DFT results

ScAuAl [P-62c] by HISS => calculated bandgap energy 0.00 eV
SrB2S4 [P2/m], Te dopant on a S site (Te_S) (site 2 of 2), substitution level 1/16 by SevenNet-0+D3(BJ) (machine-learned potential) => substitution energy 1.63 eV
RbAgHgSe2 [C2/m], (010) surface, 6.6 Å film by r2SCAN => calculated direct band gap 1.419 eV
Fe9ReGe8 [Cmmm], close pair by PBEsol => electronic DOS in a window of about ±0.4 eV centered on the Fermi energy 0.801 states/eV per atom, spin polarisation of the electronic states near the Fermi level -49.41 %, net magnetic moment of the simulation cell (spin only) 22.46 μB, largest local spin magnetic moment μ_spin 1.541 μB, binding energy E_b of the defect pair (negative for attraction) -1.296 eV
L12 TiRh3, Cu dopant on a Rh site (Cu_Rh), substitution level 1/24 by LDA (remark: doubtful: it includes the strain energy of another functional's geometry) => substitution energy 0.51 eV
Y12Ni6Sn [Im-3], Pt substituting for Ni, 1 in 12 by r2SCAN-L (remark: doubtful: it includes the strain energy of another functional's geometry) => substitution energy -1.63 eV
WIr8(001) slab [I4/mmm], 5.8 Å slab by vdW-DF3-opt1 => vacuum work function 5.49 eV
ScTi2Co3 [P4/mmm] by r2SCAN+rVV10 => electronic DOS in a window of about ±0.2 eV centered on the Fermi energy 0.391 states/eV per atom, spin polarisation of the electronic states near the Fermi level 69.52 %, largest local spin magnetic moment μ_spin 1.333 μB
NbPd2 [I4/mmm] by PBEsol => volume 15.6 Å³ per atom
In5AlAs6 [P31m], neutral In vacancy defect (Vac_In) (site 1 of 2), 36-site supercell by r2SCAN (remark: doubtful: the moment doesn't fit the electron count, so bands are partly filled on this k-mesh) => net magnetic moment of the simulation cell (spin only) 0.500 μB, largest local spin magnetic moment μ_spin 0.081 μB
BaSrPtGe(11-20) slab [R3m], 8.8 Å slab by r2SCAN+SOC => vacuum work function 2.64 eV
Ag4Cu(001) slab [C2/c], 9.2 Å slab by r2SCAN => average distance from each atom to its closest neighbor 2.718 Å, slab thickness between the outermost nuclei 7.035 Å, smallest interatomic separation 2.586 Å